First-principles data

We ran HSE06 on r2SCAN geometries on Ni on Si's site at the C core of the basal 90° Shockley partial in SiC (P63mc) (4H polytype, Burgers vector 1/3⟨1-100⟩, line along ⟨11-20⟩, glide plane (0001), core structure: glide set, with the double-period reconstruction, one defect per 12.3 Å of line) (remark: not checked against measurements) and found that its charge transition level ε(-1/-2) in the bulk, relative to the VBM is 2.28 eV.